ωB97M-V/SMD//B3LYP-D4 predicts that the OH⁻-mediated cleavage of the Si–N bond in the Si-rich SiN_x cluster Si(SiH3)3–NHSiH3 in aqueous solution (3 extra explicit H2O, [etchant] = 1 M, associative pathway) (remark: this method missed its lab check; ωB97M-V's Si-N barriers are far below those from measured etch rates) has a ΔG‡(25 °C, largest rise from reactants or any earlier minimum) of 59.9 kJ/mol, a log10 of the per-bond transition state theory rate in s⁻¹ at 25 °C in 1 M etchant of 2.3 and an Eyring log(k2/M⁻¹ s⁻¹) per bond at 25 °C and infinite dilution of 2.3.